hydroxylated m-ZrO2(-111) at a bridging OH coverage of 4.5 nm⁻², surface Zr atom (bonded to 6 O, and to S of the adsorbate; 1.7 Å below the adsorbate-free surface's top heavy atom; one of 2 alike) beside the adsorbed product of the step OH* + EtSH → SEt* + H2O, 0.75 nm⁻² coverage by HSE06 ΔSCF on r²SCAN+rVV10 geometries (remark: its lab check passed, but had no case like this; its calibration, in a metal, may not carry over; the product may have lower forms; less sure for a transition metal in a compound) -> E_B(Zr 3d5/2) (adsorbate-free surface E_vac = 0, calibrated to one experimental line) 186.01 eV